Simulation summary

formula; symmetry; method; result
triclinic BaAsSe2F; #2; r²SCAN+rVV10; computed band gap 1.63 eV
triclinic AmVSiO5; #2; r²SCAN+U; "Am 6d PDOS per atom integrated over occupied states 1.0; occupied Am 6d band centre relative to the VBM -5.22 eV; Am 5f PDOS per atom integrated over occupied states 6.3; occupied Am 5f band centre relative to the VBM -0.53 eV; V 3d PDOS per atom integrated over occupied states 3.1; occupied V 3d band centre relative to the VBM -2.77 eV"